{"formula": "tetragonal Ti8CN4", "sg": "P-4m2", "xc": "r²SCAN", "near-Fermi-level density of states (DOS, window half-width ≈ 0.4 eV) [states/eV per atom]": 0.516}
{"formula": "Pd2Se3", "sg": "R-3c", "xc": "HSE06", "near-Fermi-level density of states (DOS, window half-width ≈ 0.4 eV) [states/eV per atom]": 0.425}
{"formula": "B2 PdCu", "sg": "Pm-3m", "xc": "r²SCAN", "near-Fermi-level density of states (DOS, window half-width ≈ 0.4 eV) [states/eV per atom]": 1.037}
{"formula": "monoclinic Hf8C3N2", "sg": "C2/m", "case": "neutral point defect V_{Hf} (next to 2 C and 1 N), 26-atom cell", "xc": "r²SCAN", "near-Fermi-level density of states (DOS, window half-width ≈ 0.4 eV) [states/eV per atom]": 0.356}
{"formula": "Zr2CuGe4", "sg": "Cmcm", "case": "Si substituting for Ge (site 3 of 4), 12.5% Si", "xc": "HSEsol", "near-Fermi-level density of states (DOS, window half-width ≈ 0.4 eV) [states/eV per atom]": 0.227}
{"formula": "orthorhombic ordered Mn2IrRh2PtAl0.5Ga1.5", "sg": "Fmm2", "xc": "PBEsol", "near-Fermi-level density of states (DOS, window half-width ≈ 0.4 eV) [states/eV per atom]": 0.393, "spin polarisation in the vicinity of the Fermi level [%]": 36.07, "largest on-site spin moment [μ_B]": 3.642, "energy relative to the composition-weighted average of Mn2IrRh2PtAl2 and Mn2IrRh2PtGa2 in their P-4m2 forms [meV/atom]": -0.654}
{"formula": "tetragonal BaPt2As2 (barium platinum arsenide)", "sg": "I4/mmm", "case": "neutral point defect As_{Pt} (4-fold site), 30-atom cell", "xc": "HSE06", "near-Fermi-level density of states (DOS, window half-width ≈ 0.4 eV) [states/eV per atom]": 0.290}
{"formula": "HfPt3S2Se6", "sg": "Cm", "case": "neutral Hf interstitial, 24-atom cell", "xc": "rVV10", "remark": "doubtful: it relaxed to a cell whose proportions differ from the given one's by over 8%", "near-Fermi-level density of states (DOS, window half-width ≈ 0.4 eV) [states/eV per atom]": 0.321}
{"formula": "NiCuSn2", "sg": "Pmma", "case": "neutral Ni vacancy, 32-atom cell", "xc": "PBEsol", "near-Fermi-level density of states (DOS, window half-width ≈ 0.4 eV) [states/eV per atom]": 0.486}
{"formula": "hexagonal Sc3ZnO (scandium zinc oxide)", "sg": "P63/m", "case": "point defect N_{O}, 1 in 6", "xc": "HSE06", "near-Fermi-level density of states (DOS, window half-width ≈ 0.4 eV) [states/eV per atom]": 0.616}
{"formula": "monoclinic intermetallic Pt2CuAgBi4", "sg": "P2/m", "xc": "PBEsol", "near-Fermi-level density of states (DOS, window half-width ≈ 0.4 eV) [states/eV per atom]": 0.398, "energy relative to the composition-weighted average of PtAgBi2 and PtCuBi2 in their P-3m1 forms [meV/atom]": 13.30}
{"formula": "Hf4S4Se3Te", "sg": "P3m1", "case": "Cl substituting for S (site 1 of 4), 1 in 12", "xc": "r²SCAN+D3(BJ)", "near-Fermi-level density of states (DOS, window half-width ≈ 0.4 eV) [states/eV per atom]": 0.256}
{"formula": "hexagonal Hf5Si3 (hafnium silicide)", "sg": "P63/mcm", "case": "point defect K_{Hf} (15-fold site), 1 in 20", "xc": "r²SCAN", "near-Fermi-level density of states (DOS, window half-width ≈ 0.4 eV) [states/eV per atom]": 0.463}
{"formula": "rhombohedral SnSTe", "sg": "R3m", "case": "point defect Pb_{Sn} (3-fold site), 1 in 8", "xc": "PBEsol", "near-Fermi-level density of states (DOS, window half-width ≈ 0.4 eV) [states/eV per atom]": 0.369}
{"formula": "rhombohedral BaRh2Sb (barium rhodium antimonide)", "sg": "R-3m", "case": "point defect Pb_{Sb}, 1 in 8", "xc": "PBEsol", "near-Fermi-level density of states (DOS, window half-width ≈ 0.4 eV) [states/eV per atom]": 0.514}
{"formula": "MnFeCo2Ni6", "sg": "P21/m", "xc": "r²SCAN", "near-Fermi-level density of states (DOS, window half-width ≈ 0.4 eV) [states/eV per atom]": 0.763, "spin polarisation in the vicinity of the Fermi level [%]": -58.60, "largest on-site spin moment [μ_B]": 3.619, "energy relative to the composition-weighted average of MnFe3Ni6 and MnCo3Ni6 in their P21/m forms [meV/atom]": -5.055}
{"formula": "tetragonal Zr2IrPt3Si4 (zirconium iridium platinum silicide)", "sg": "P-4m2", "xc": "r²SCAN", "near-Fermi-level density of states (DOS, window half-width ≈ 0.4 eV) [states/eV per atom]": 0.195}
{"formula": "hexagonal intermetallic MgZr6Sn", "sg": "P-6m2", "case": "neutral point defect V_{Zr} (site 1 of 2), 24-atom cell", "xc": "r²SCAN", "near-Fermi-level density of states (DOS, window half-width ≈ 0.4 eV) [states/eV per atom]": 0.957}
{"formula": "tetragonal intermetallic TaV2Fe3", "sg": "P4/mmm", "xc": "HISS", "near-Fermi-level density of states (DOS, window half-width ≈ 0.4 eV) [states/eV per atom]": 0.263}
{"formula": "hexagonal NbSe2 (niobium selenide)", "sg": "P63/mmc", "case": "point defect Si_{Se} (site 2 of 2), 1 in 32", "xc": "TM", "near-Fermi-level density of states (DOS, window half-width ≈ 0.4 eV) [states/eV per atom]": 0.572}
{"formula": "cubic IrRhCuSi (iridium rhodium copper silicide)", "sg": "F-43m", "case": "point defect Mn_{Cu}, 1 in 8", "xc": "PBEsol", "near-Fermi-level density of states (DOS, window half-width ≈ 0.4 eV) [states/eV per atom]": 0.409, "spin polarisation in the vicinity of the Fermi level [%]": 8.59, "total magnetization of the cell [μ_B]": 4.31, "largest on-site spin moment [μ_B]": 3.421}
{"formula": "tetragonal intermetallic Pt4Ni3Pd3Cu2", "sg": "I4/mmm", "xc": "r²SCAN", "near-Fermi-level density of states (DOS, window half-width ≈ 0.4 eV) [states/eV per atom]": 1.045, "spin polarisation in the vicinity of the Fermi level [%]": -46.27, "largest on-site spin moment [μ_B]": 1.039}
{"formula": "trigonal PtSeTe", "sg": "P3m1", "xc": "TM", "near-Fermi-level density of states (DOS, window half-width ≈ 0.4 eV) [states/eV per atom]": 0.359}
{"formula": "monoclinic NbSn2S6 (niobium tin sulfide)", "sg": "C2/m", "xc": "r²SCAN+D3(BJ)-ATM", "near-Fermi-level density of states (DOS, window half-width ≈ 0.4 eV) [states/eV per atom]": 0.256}